DFT results

With DFT-r2SCAN, we obtain for one N atom replacing one O atom in a-InGaZnO4 at a reduced density of 4.75 g/cm³ (at an O site originally bonded to Ga at 1.82 Å, In at 2.07 Å, In at 2.17 Å) (remark: a learned potential made the glass; not checked against measurements, and a related check on crystals missed; one site in one model) a (+1/−1) level relative to the valence band maximum of 0.76 eV.

Calculations on the aqueous conversion of [Mn(C3H4N2)(H2O)5]²⁺ (octahedral, sextet, ligand bound by 1 ring N, protonated at ring N) to [Mn(C3H4N2)(H2O)4]²⁺ (trigonal bipyramidal, sextet, ligand bound by 1 ring N, protonated at ring N) (balanced by liquid water; ligand, in any protonation state: pyrazole) with r2SCAN-D4/SMD//B3LYP-D4 with no outer waters (remark: not checked against measurements) yield a ΔG° at 25 °C of 18.6 kJ mol⁻¹.

Calculations on the aqueous cleavage of the Si-O bond of SiF3-OAs(OH)2 (a cluster model of arsenic-doped oxide) by HF (3 further explicit waters, etchant at 1 mol/L, associative path) with PBE0-D3(BJ)/SMD//B3LYP-D4 (remark: this method missed its lab check; the change with temperature is unreliable) yield a lg(k/s⁻¹) per bond from Eyring theory at 80 °C and c(etchant) = 1 mol/L of 5.0.

Calculations on the CCHCH(O)CCC* fragmentation step giving CCCCHO* + CHC* on an Ru(10-11) slab with optB88-vdW//rev-vdW-DF2 (remark: the same calculation in rev-vdW-DF2 missed its lab check) yield a barrier height from the adsorbed reactant to the transition state of 0.70 eV.

With DLPNO-CCSD(T)/CBS//B3LYP-D4 plus ωB97M-V/SMD solvation, we obtain for the conversion of H2O2 and In(OH)2(PH2)(H2O) to H2O and In(OH)2(OPH2)(H2O) in an aqueous medium (undissociated molecules at 1 mol/L in pure water, no explicit solvent) (remark: checked against only a few measurements) a G(products) − G(reactants) at 25 °C of -305.8 kJ mol⁻¹.

Calculations on the reaction SiH2SiH2* → 2 SiH2* on Si-terminated MnP-type RhSi(011) (axes b < a < c) with optB88-vdW//rev-vdW-DF2 (remark: the same calculation in rev-vdW-DF2 missed its lab check) yield a barrier height from the adsorbed reactant to the transition state of 0.52 eV.

With binary-encounter-Bethe (BEB) theory on Hartree-Fock orbitals with an ωB97M-V threshold, we obtain for gaseous PtOF (name: fluorooxoplatinum) (remark: not checked against measurements; its ionization threshold is unsure; Hartree-Fock's electronic state may differ from DFT's; a ground state's spin is unsure) a 12 eV total electron ionisation (EI) cross-section of 0.0336 Å², a 15 eV total electron ionisation (EI) cross-section of 0.472 Å², a 20 eV total electron ionisation (EI) cross-section of 1.78 Å², a 30 eV total electron ionisation (EI) cross-section of 4.05 Å², a 50 eV total electron ionisation (EI) cross-section of 6.22 Å² and a 70 eV total electron ionisation (EI) cross-section of 6.99 Å².

Calculations on MoO2Cl2 adsorbed on fluorinated monoclinic HfO2(-111), with 18.3 F per nm² (coverage 0.76 per nm², intact) with RPBE-D3//r2SCAN+rVV10 (remark: not checked against measurements; the surface is metastable, as it has a lower form; a bond of the surface opens) yield an adsorption energy E_ads (negative = exothermic) of -0.65 eV.